First-principles data

[transition-state theory on r2SCAN+rVV10] fluorosilicate glass (SiOF) with 7% F (modelled as Si36F8O68), reaction Si-F + H2S → Si-SH + HF of one molecule with one Si-F bond, at one 1.58 Å bond picked for a low transition state, with the attacked Si bonded to 1 F and 3 O, and the leaving F to 1 Si (remark: not checked against measurements; the glass is a bond-switching model; no tunnelling or back reaction): pre-exponential factor including the ZPE term at 25 °C (log10 of the value in s⁻¹) = 12.1, decadic logarithm of the rate coefficient in s⁻¹ for a molecule in the site neighbouring the bond at 400 °C = -3.6, common logarithm of the rate per bond in s⁻¹ at sorption equilibrium with 1 bar of gas at 400 °C = -6.3, pre-exponential factor including the ZPE term at 400 °C (log10 of the value in s⁻¹) = 11.4, decadic logarithm of the rate coefficient in s⁻¹ for a molecule in the site neighbouring the bond at 900 °C = 2.6, common logarithm of the rate per bond in s⁻¹ at sorption equilibrium with 1 bar of gas at 900 °C = -1.2
[transition-state theory on r2SCAN+rVV10] H-containing amorphous SiOCN (11 at.% H, simulated as Si₄₀O₄₀N₁₈C₁₀H₁₄), reaction Si-C + HCl → Si-Cl + H-C of one molecule with one Si-C bond, representative Si–C bond (1.88 Å) at an Si with 2 O, 1 N and 1 C neighbours, the leaving C having 4 Si neighbours at 105°, 111° and 122° to it (remark: not checked against measurements; the glass is a bond-switching model; the highest of 2 saddles; rough, as the saddle's unstable mode wasn't resolved; a higher saddle may lie on the way; no tunnelling or back reaction): pre-exponential factor including the ZPE term at 900 °C (log10 of the value in s⁻¹) = 11.5